DFT results

interstitial O at the asymmetric 77° grain boundary (9 -5 -4 -3)/(-3 8 -5 -7) in hcp Ru (site ranked 1 of 116 from the most stable by a learned potential, 1.09 solute atoms per nm²) was studied in RPBE (remark: not checked against measurements), where its energy of segregation from the most favorable bulk Ru site (negative for exothermic segregation) equals -2.14 eV.
Within TASK on r2SCAN+rVV10 geometries, tetragonal-phase (P4mm) PbTiO3(001) with SrO-terminated SrRuO3(001) top and bottom contacts shorted together (17 cation planes thick, ending in TiO2, cubic perovskite SrRuO3 strained to fit the film, abrupt single-domain model, with Zr in place of all the outermost cations at its top interface) (remark: not checked against measurements; sensitive to spin; a band edge is near the Fermi level in r2SCAN+rVV10, so carriers may spill into the film; carriers spilled into the film in r2SCAN+rVV10, so barriers and fields reflect a pinned band edge, not the interface; such voltages were far off in lab checks, mostly with the wrong sign) is found to have a built-in potential Vbi (n-type Schottky barrier at the top electrode minus that at the bottom, at D = 0) of -0.12 V.
the gas-phase abstraction Mo(N(CH3)2)4 + OH → Mo(CH3NCH2)(N(CH3)2)3 + H2O was studied in PBE0-D3(BJ)//ωB97X-D3(BJ) (remark: the same calculation in ωB97M-V missed its lab check on activation energies; spin-contaminated; part of the path wasn't followed, so the barrier may be higher), where its ΔH‡ (298 K, doublet path, vs. separated reactants) equals -158.1 kJ/mol.
the gas-phase dissociation HfCl3(OSiMe3) → HfCl3 + OSiMe3 was studied in PBE0-D3(BJ)//ωB97X-D3(BJ) (remark: not checked against measurements), where its bond dissociation energy D_0 equals 6.04 eV.
Within r2SCAN on r2SCAN+rVV10 geometries, a surface Ru atom (bonded to H, 6 Al and 4 Ru, and to C and Ga of the adsorbate; 0.2 Å above the adsorbate-free surface's top heavy atom) beside intact adsorbed GaEt3 on clean (110) surface of RuAl (adsorption density 1.00 nm⁻²) (remark: partly dissociated, with a bond stretched by over 18%; at best metastable, as a reacted form is lower) is found to have an atoms-in-molecules (AIM) charge on Ru in the ground state of -1.58 e and a net Bader charge of the core-ionized ruthenium atom, core-hole charge included of -1.42 e.
Cr_Mg in MgAl2O4 spinel (#227) was studied in HSE06 hybrid DFT (remark: this method missed its lab check), where its lowest stable defect charge state equals -1 e.
Within r2SCAN+rVV10 with HSE06 band edges, S_Sb in AlSb (remark: this method missed its lab check) is found to have a maximum stable charge state of 1 e and a lowest stable defect charge state of 0.00 e.
the dissociation of adsorbed AlH2(Me-amd) into adsorbed AlH2 and adsorbed Me-amd on Ir(111) (Me-amd: N,N'-dimethylacetamidinate) was studied in rev-vdW-DF2, where its d(Al–N) at the transition state for the bond being cleaved equals 2.58 angstrom, its imaginary frequency of the transition state (magnitude, rigid slab) equals 152 1/cm, its net Bader charge of the adsorbate at the transition state equals 0.86 e and its ΔE_ZPE‡ for the forward reaction equals 0.02 eV.
the loss of H⁺ and H2O from the neutral complex [YF3(H2O)4] to form [YF3(OH)(H2O)2]⁻ in water was studied in DLPNO-CCSD(T)/CBS//B3LYP-D4 plus ωB97M-V/SMD solvation with no outer waters and a literature proton hydration energy (remark: the same calculation in ωB97M-V/SMD missed its lab check; the method's mean absolute error on like measurements is 4.4 log units), where its acid dissociation constant (pKa) at 25 °C equals 11.9.
Within r2SCAN+rVV10, hydroxylated wurtzite ZnO(0001) with 5.6 bridging OH per nm², plus 3.7 HF per nm² adsorbed on it (in-plane supercell area: 1.08 nm2) (remark: a rebuilt layer, which a real surface needn't reach; the polar slab has an unscreened field) is found to have an initial mean Bader charge of surface Zn later bonded to 1 added F of 1.31 e, a mean net atomic charge (Bader) after modification, surface Zn with 1 added F neighbors of 1.34 e, a pre-modification average Zn–O back-bond distance (bonds that remain unbroken) at surface Zn sites that bind 1 added F of 2.002 angstrom and a mean Zn–O back-bond length after modification, intact back bonds of surface Zn bonded to 1 added F of 1.990 angstrom.
Within HSE06 on r2SCAN geometries, an O atom (bonded to 1 In, 1 Ga and 2 Zn; 3.11 Å from the defect) at interstitial H (charge +1; as a hydroxyl; nearest metals In at 2.6 Å, Zn at 2.6 Å, In at 2.6 Å, Ga at 2.7 Å and Zn at 2.9 Å) in melt-quenched amorphous InGaZnO4 (quench rate 3 K/ps) (remark: such values missed their lab check; a learned potential made the glass; includes a lasting rearrangement of the glass) is found to have a ¹⁷O NMR quadrupolar coupling parameter C_Q of 2.15 MHz.
Randomly placed Ti atoms on Si sites in TiSi (Pnma) (6.2 per 100 lattice sites, or 12% of the Si sites) was studied in r2SCAN on PBEsol geometries (remark: run without spin, though such a defect may be magnetic), where its approx. Ti share of PDOS(EF) equals 97 % and its approx. Si share of PDOS(EF) equals 3 %.
The aluminum monovacancy (V_Al) in zincblende AlP (#216) (defects of charge -3 at 1×10²⁰ cm⁻³, 300 K, single-mode relaxation time approximation, no scattering by free electrons or holes) was studied in HSE06 (partly with r2SCAN force constants) + T-matrix and Boltzmann transport (remark: the same calculation in r2SCAN missed its lab check on dopants that give free carriers; the defect's scattering is probably a little low; the change in the bonds probably reaches beyond the atoms calculated; a lower structure may have been missed; this charge state may not be the stable one), where its frequency at which the cumulative κL reaches 50% of its total equals 2.1 THz and its phonon mean-free-path threshold below which 50% of heat conduction occurs equals 290 nm.
Within r2SCAN on r2SCAN+rVV10 geometries, an O atom (bonded to C, and to Si of the surface) of intact adsorbed acetic acid on dried amorphous SiO2, with strained, exposed Si and 1.4 free OH per nm² (coverage 0.69 per nm²) (remark: one small patch, and a learned potential made the glass; the surface is metastable, as it has a lower form; at best metastable, as a reacted form is lower) is found to have an atoms-in-molecules (AIM) charge on O in the ground state of -1.32 e, a net Bader charge of the core-ionized oxygen atom, core-hole charge included of -0.76 e and a Bader electron gain ΔN of the adsorbate in response to core ionization (overestimates the transferred charge) of 0.14.
Cu_i diffusion in monoclinic HfZrO4 (#7) (an ordered alloy, path: the lowest for long-range travel along one line, charge +1) was studied in r2SCAN meta-GGA (remark: not checked against measurements), where its activation energy for migration equals 1.13 eV.
Within r2SCAN meta-GGA, F on O's site next to N on O's site in β-Ga2O3 (C2/m) (in its lowest form at each charge) (remark: the pair may not be bound; not checked against measurements) is found to have an ε(2+/+) − Ev of 0.13 eV, a ∂(ε(+2/+1) − E_VBM)/∂P of -12 meV/GPa and a pressure dependence of the (+2/+1) level depth below EC, d(EC − ET)/dP of 57 meV/GPa.
The reaction Ru(EtCp)(dmpd) → Ru(EtCp)* + dmpd* (Ru(EtCp)(dmpd) = (2,4-dimethylpentadienyl)(ethylcyclopentadienyl)ruthenium) on clean Cu(111) (0.88 nm² periodic slab model) was studied in RPBE//r2SCAN+rVV10 (remark: r2SCAN+rVV10 missed its lab check on barriers; a higher saddle may lie on the way; a structure isn't fully relaxed; crowded by its periodic images; the saddle covers only part of the step), where its transition-state energy relative to the adsorbed state equals 2.16 eV and its ETS relative to the separated reactants equals 2.68 eV.
Within HSE06//r2SCAN+rVV10, the removal of one surface atom as InCl3(g) on hydroxylated bixbyite In2O3(111) (3.4 bridging OH nm⁻²) after exchange of 3.4 OH nm⁻² for Cl (in-plane supercell area: 1.78 nm2) (remark: not checked against measurements; an upper bound) is found to have a ΔE_rem (minimum over sites found, any ligands supplied by the surface) of 4.92 eV.
gaseous FeBr(CO)2 (name: bromodicarbonyliron) was studied in B2GP-PLYP-D3(BJ)//ωB97X-D3(BJ) (remark: not checked against measurements; spin-contaminated), where its vertical detachment energy (VDE) of the anion equals 2.44 eV.
Within r2SCAN+rVV10, a freestanding (011)-oriented HfO2 thin film 8 cation layers thick, cut from the ferroelectric orthorhombic Pca2_1 phase (polar along c, each face carrying 3 H2O per 37 Å² cell, with 1 H⁺ fewer on the positive face and 1 more on the negative face) (remark: not checked against measurements; rough, as the bare film leaves this phase) is found to have a ΔE per cell for H2O uptake by the bare film (ΔE < 0 is favorable) of -8.761 eV.
The reaction O-H* + Mo(NtBu)2(NMe2)2 → O-Mo(NtBu)2(NMe2)* + HNMe2 (first ligand exchange) on hydroxylated α-Al2O3(0001) with 15.3 bridging OH/nm² (1.37 nm² simulation cell) was studied in RPBE//r2SCAN+rVV10 (remark: r2SCAN+rVV10 missed its lab check on barriers; other bonds change too), where its energy barrier of the reverse surface reaction, from adsorbed products equals 0.34 eV.
cubic TiN (#225) (stretched along [111] with all other stress components relaxed to a constant 2 GPa hydrostatic tension, stress and strain in excess of their hydrostatic values) was studied in r2SCAN meta-GGA (remark: not checked against measurements; in r2SCAN an instability sets in before the peak), where its tensile σ_ideal (first true-stress peak) equals 109.3 GPa and its engineering strain corresponding to the ideal tensile strength equals 42.5 %.
Within ωB97M-V//ωB97X-D3(BJ), the gas-phase dissociative ionization e⁻ + Hacnac → acnac + H⁺ + 2 e⁻ (parent molecule: 4-methylamino-3-penten-2-one, acnac: the neutral radical of the 4-methylamino-3-penten-2-onato ligand) is found to have a minimum energy thermochemically required for the reaction at 0 K of 17.52 eV.
the aqueous conversion of [Zn(C2H3O2)(OH)(H2O)3] (trigonal bipyramidal, singlet, ligand bound by 1 carboxyl O) to [Zn(C2H3O2)(OH)(H2O)2] (tetrahedral, singlet, ligand bound by 1 carboxyl O) (balanced by liquid water; ligand, in any protonation state: acetate) was studied in PBE0-D3(BJ)/SMD//B3LYP-D4 with no outer waters (remark: not checked against measurements), where its ΔG° at 25 °C equals -11.4 kJ/mol.